At the r2SCAN meta-GGA level, GaN covered by a-Lu0.6Hf0.4O1.7 (remark: a learned potential made the glass) shows an insulator density of 9.314 g/cm³ and an insulator's optical permittivity of 3.840.
According to r2SCAN meta-GGA, 4H-SiC covered by a-Tb0.8Ge0.2O1.16N0.29 (remark: a learned potential made the glass) has an insulator density of 7.358 g/cm³ and an insulator's optical permittivity of 4.140.
According to r2SCAN meta-GGA, ML MoS2 covered by a-Mg0.7Hf0.3O1.3 (remark: a learned potential made the glass; this method failed its lab check) has an insulator density of 5.459 g/cm³ and an insulator's optical permittivity of 3.300.
At the r2SCAN meta-GGA level, GaN covered by a-ErYO3 (remark: a learned potential made the glass) shows an insulator density of 6.784 g/cm³ and an insulator's optical permittivity of 3.763.
According to r2SCAN meta-GGA, amorphous Ge0.9Al0.1O1.67N0.19 on Si (remark: a learned potential made the glass; this method failed its lab check) has an insulator density of 3.701 g/cm³ and an insulator's optical permittivity of 2.806.
At the r2SCAN meta-GGA level, amorphous Ga0.6Ti0.4O1.46N0.16 on 4H-SiC (remark: a learned potential made the glass) shows an insulator density of 4.162 g/cm³ and an insulator's optical permittivity of 4.057.
According to r2SCAN meta-GGA, amorphous Ta0.8Hf0.2O2.4 on GaN (remark: a learned potential made the glass) has an insulator density of 7.209 g/cm³ and an insulator's optical permittivity of 3.856.
According to r2SCAN meta-GGA, 4H-SiC covered by a-Zr0.8Si0.2O2 (remark: a learned potential made the glass) has an insulator density of 4.483 g/cm³ and an insulator's optical permittivity of 3.846.